polar orthorhombic (Pca21) Hf0.5Zr0.5O2 with Ba on 6.25% of the cation sites and compensating vacancies on 3.12% of the O sites, (111) film at -2% biaxial strain, one quasi-random Hf15Zr15Ba2O62 cell, lowest unconstrained path found for polarization reversal in 32 formula units
functional: r2SCAN meta-GGA
remark: not checked against measurements; the path passes a structure below both polar states
polarization switching barrier: 15.7 meV per formula unit

Zn₀.₆₇Mg₀.₃₃O (wurtzite), Ca content 8.33% of cation sites, stress-free, single Zn₂₈Mg₁₆Ca₄O₄₈ special quasirandom structure, lowest-barrier path found without constraints for polarization reversal in 48 formula units
functional: HSE06 on r2SCAN+rVV10 geometries
remark: not checked against measurements; its saddle is one of uniform reversal
polarization switching barrier: 56.6 meV per formula unit

ZnO (wurtzite), Mn content 8.33% of cation sites, stress-free, single Zn₄₄Mn₄O₄₈ special quasirandom structure, lowest-barrier path found without constraints for polarization reversal in 48 formula units
functional: r2SCAN+rVV10
remark: not checked against measurements; a structure has almost no gap, so the k-mesh may be too coarse
polarization switching barrier: 65.3 meV per formula unit

wurtzite AlN co-doped with Mg (8.33% of cation sites) and Hf (8.33% of cation sites), (0001)-oriented film at +2% epitaxial strain, biaxial, one Al₄₀Mg₄Hf₄N₄₈ special quasirandom structure, uniform switching through the hexagonal layered (h-BN-type) phase
functional: DFT (PBEsol)
remark: not checked against measurements
polarization switching barrier: 162.3 meV per formula unit
energy difference between the reversed and initial states at fixed dopant positions: 1.8 meV per formula unit
c-axis spontaneous polarization, half the polarization change on switching: 111.2 μC/cm2

polar Pca2₁ phase of ZrO₂ with 6.25 cat.% Ca and 12.5 cat.% Nb, zero external stress, single Zr₂₆Nb₄Ca₂O₆₄ SQS cell, concerted ferroelectric switching via tetragonal geometry
functional: DFT-LDA
remark: not checked against measurements
polarization switching barrier: 30.8 meV per formula unit
energy difference between the reversed and initial states at fixed dopant positions: -12.4 meV per formula unit
c-axis spontaneous polarization, half the polarization change on switching: 55.1 μC/cm2

o-Hf₀.₅Zr₀.₅O₂ (Pca2_1) anion-doped with Se on 6.25% of the anion sublattice, unstressed, one Hf₁₆Zr₁₆O₆₀Se₄ SQS, uniform polarization inversion, SA-type oxygen displacement across the cation planes, Pbcm structure on the path
functional: DFT (PBEsol)
remark: not checked against measurements
polarization switching barrier: 56.4 meV per formula unit
energy difference between the reversed and initial states at fixed dopant positions: 9.1 meV per formula unit
c-axis spontaneous polarization, half the polarization change on switching: 52.4 μC/cm2

wurtzite AlN with Ca on 8.33% of the cation sites and Hf on 8.33% of the cation sites, (0001) film at -3% biaxial strain, one quasi-random Al40Ca4Hf4N48 cell, lowest unconstrained path found for polarization reversal in 48 formula units
functional: DFT-LDA
remark: not checked against measurements
polarization switching barrier: 89.7 meV per formula unit

ZnO (wurtzite), Be content 25% of cation sites, (0001)-oriented film at 0% epitaxial strain, biaxial, one Zn₃₆Be₁₂O₄₈ special quasirandom structure, uniform switching through the hexagonal layered (h-BN-type) phase
functional: HSE06 on r2SCAN+rVV10 geometries
remark: not checked against measurements
polarization switching barrier: 232.7 meV per formula unit

polar Pca2₁ HfO₂ containing Y on 6.25% of cation sites together with compensating O-site vacancies on 1.56% of O sites, (111) film under -2% biaxial strain, one quasirandom Hf₃₀Y₂O₆₃ supercell, lowest of the unconstrained polarization-reversal paths found, 32 f.u. reversed
functional: HSE06 on r2SCAN+rVV10 geometries
remark: not checked against measurements
polarization switching barrier: 35.7 meV per formula unit

polar Pca2₁ HfO₂ containing La on 6.25% of cation sites together with compensating O-site vacancies on 1.56% of O sites, (001) film under +2% biaxial strain, one quasirandom Hf₃₀La₂O₆₃ supercell, lowest of the unconstrained polarization-reversal paths found, 32 f.u. reversed
functional: r2SCAN+rVV10
remark: not checked against measurements
polarization switching barrier: 36.2 meV per formula unit

polar Pca2₁ phase of Hf₀.₅Zr₀.₅O₂ with 6.25 cat.% Sr and 12.5 cat.% Ta, zero external stress, single Hf₁₃Zr₁₃Ta₄Sr₂O₆₄ SQS cell, concerted ferroelectric switching via tetragonal geometry
functional: DFT-LDA
remark: not checked against measurements
polarization switching barrier: 43.7 meV per formula unit
energy difference between the reversed and initial states at fixed dopant positions: -14.5 meV per formula unit
c-axis spontaneous polarization, half the polarization change on switching: 53.6 μC/cm2

polar Pca2₁ ZrO₂ containing Ba on 6.25% of cation sites together with compensating O-site vacancies on 3.12% of O sites, Zr₃₀Ba₂O₆₂ SQS (one configuration), (001) film strained biaxially by -2%, collective polarization reversal, anions crossing the cation planes, Pbcm-mediated
functional: DFT (PBEsol)
remark: not checked against measurements
polarization switching barrier: 104.8 meV per formula unit
energy difference between the reversed and initial states at fixed dopant positions: 0.1 meV per formula unit
c-axis spontaneous polarization, half the polarization change on switching: 57.9 μC/cm2

wurtzite AlN co-doped with Ca (16.7% of cation sites) and Hf (16.7% of cation sites), (0001)-oriented film at +2% epitaxial strain, biaxial, one Al₃₂Ca₈Hf₈N₄₈ special quasirandom structure, uniform switching through the hexagonal layered (h-BN-type) phase
functional: DFT-LDA
remark: not checked against measurements
polarization switching barrier: 157.0 meV per formula unit
energy difference between the reversed and initial states at fixed dopant positions: -17.7 meV per formula unit
c-axis spontaneous polarization, half the polarization change on switching: 99.4 μC/cm2

polar orthorhombic (Pca21) HfO2 with Ti on 12.5% of the cation sites, (111) film at +2% biaxial strain, one quasi-random Hf28Ti4O64 cell, lowest unconstrained path found for polarization reversal in 32 formula units
functional: DFT (PBEsol)
remark: not checked against measurements; the saddle is unconfirmed
polarization switching barrier: 24.8 meV per formula unit

polar Pca2₁ HfO₂ containing In on 6.25% of cation sites together with compensating O-site vacancies on 1.56% of O sites, (001) epitaxial film, biaxial strain of +2%, alloy modelled by one Hf₃₀In₂O₆₃ SQS, spatially uniform switching via a tetragonal structure
functional: r2SCAN+rVV10
remark: not checked against measurements; the path passes a structure below both polar states; the tetragonal structure is no minimum here, so the path may pass by others
polarization switching barrier: 57.2 meV per formula unit

polar Pca2₁ ZrO₂ containing La on 6.25% of cation sites together with compensating O-site vacancies on 1.56% of O sites, Zr₃₀La₂O₆₃ SQS (one configuration), (001) film strained biaxially by -2%, collective polarization reversal, anions crossing the cation planes, Pbcm-mediated
functional: DFT (PBEsol)
remark: not checked against measurements
polarization switching barrier: 118.1 meV per formula unit
energy difference between the reversed and initial states at fixed dopant positions: 4.1 meV per formula unit
c-axis spontaneous polarization, half the polarization change on switching: 64.7 μC/cm2

wurtzite AlN with silicon substituted on 6.25% of cation sites and a compensating cation-vacancy concentration of 2.08% of cation sites, (0001) film under 0% biaxial strain, one quasirandom Al₄₄Si₃N₄₈ supercell, lowest of the unconstrained polarization-reversal paths found, 48 f.u. reversed
functional: DFT (PBEsol)
remark: not checked against measurements
polarization switching barrier: 70.1 meV per formula unit

ZnO (wurtzite), Cd content 8.33% of cation sites, (0001) film under +1% biaxial strain, one quasirandom Zn₄₄Cd₄O₄₈ supercell, lowest of the unconstrained polarization-reversal paths found, 48 f.u. reversed
functional: DFT (PBEsol)
remark: not checked against measurements
polarization switching barrier: 53.3 meV per formula unit

polar orthorhombic (Pca21) HfO2 with Sc on 6.25% of the cation sites and H on 3.12% of the anion sites, stress-free, one quasi-random Hf30Sc2O62H2 cell, uniform polarization reversal with oxygen crossing the cation planes, through Pbcm
functional: r2SCAN meta-GGA
remark: not checked against measurements
polarization switching barrier: 169.9 meV per formula unit
energy difference between the reversed and initial states at fixed dopant positions: -0.1 meV per formula unit
c-axis spontaneous polarization, half the polarization change on switching: 67.9 μC/cm2

polar Pca2₁ phase of ZrO₂ with 3.12 cat.% Mg and 3.12 cat.% Mo, unstressed, one Zr₃₀MgMoO₆₄ SQS, uniform polarization inversion, SA-type oxygen displacement across the cation planes, Pbcm structure on the path
functional: r2SCAN meta-GGA
remark: not checked against measurements
polarization switching barrier: 138.2 meV per formula unit
energy difference between the reversed and initial states at fixed dopant positions: -1.9 meV per formula unit
c-axis spontaneous polarization, half the polarization change on switching: 70.8 μC/cm2

polar orthorhombic (Pca21) Hf0.5Zr0.5O2 with Y on 12.5% of the cation sites and F on 6.25% of the anion sites, stress-free, one quasi-random Hf14Zr14Y4O60F4 cell, uniform polarization reversal through the tetragonal structure
functional: r2SCAN meta-GGA
remark: not checked against measurements; the tetragonal structure is distorted
polarization switching barrier: 51.5 meV per formula unit
energy difference between the reversed and initial states at fixed dopant positions: 3.4 meV per formula unit
c-axis spontaneous polarization, half the polarization change on switching: 45.3 μC/cm2

wurtzite GaN co-doped with Li (12.5% of cation sites) and Ti (25% of cation sites), stress-free, single Ga₃₀Ti₁₂Li₆N₄₈ special quasirandom structure, lowest-barrier path found without constraints for polarization reversal in 48 formula units
functional: DFT-LDA
remark: not checked against measurements
polarization switching barrier: 63.7 meV per formula unit

polar orthorhombic (Pca21) HfO2 with Sc on 6.25% of the cation sites and compensating vacancies on 1.56% of the O sites, (111) film at -3% biaxial strain, one quasi-random Hf30Sc2O63 cell, uniform polarization reversal with oxygen crossing the cation planes, through Pbcm
functional: DFT-LDA
remark: not checked against measurements
polarization switching barrier: 130.8 meV per formula unit
energy difference between the reversed and initial states at fixed dopant positions: 10.0 meV per formula unit
c-axis spontaneous polarization, half the polarization change on switching: 67.5 μC/cm2

polar Pca2₁ HfO₂ containing Mg on 6.25% of cation sites together with compensating O-site vacancies on 3.12% of O sites, Hf₃₀Mg₂O₆₂ SQS (one configuration), (001) film strained biaxially by -2%, collective polarization reversal, anions crossing the cation planes, Pbcm-mediated
functional: HSE06 on r2SCAN+rVV10 geometries
remark: not checked against measurements
polarization switching barrier: 163.7 meV per formula unit